Compound, System, Functional, Remark, Bond length averaged over the stretching bonds [Å]
"SiO2(101) (α-cristobalite, 4.9 single silanols/nm²)", "band of the C-H stretch of CH bonded to two C and Ir (4 modes per cell) at the reacting site after the step O-H* + Ir(MeCp)(chd) → O-Ir(chd)* + MeCpH (chd = 1,3-cyclohexadiene), 1.6 nm² per periodic cell", DFT-PBEsol, the product may have lower forms, 1.097